First-principles data

Q: What does PBEsol on HSE06 geometries give for a N-for-O substitution in monoclinic hafnium(IV) oxide (P2<sub>1</sub>/c, #14) (charge 0, spin 1/2, on the O site with 3 Hf at a mean 2.08 Å, about C1 symmetry, nucleus: Hf with 6 O at 2.05 to 2.27 Å and 1 N at 2.11 Å, 2.11 Å from the atom with the most spin) (remark: this charge is never the stable one; the isotropic part lacks core polarization)?
A: The Hf-177 isotropic HFCC is -18.9 MHz and the ¹⁷⁷Hf anisotropic hyperfine parameter b (A∥ = a + 2b) is 1.48 MHz.